CsFe2P4 in #139
functional: DFT (PBEsol)
energy of formation: -0.3 eV/atom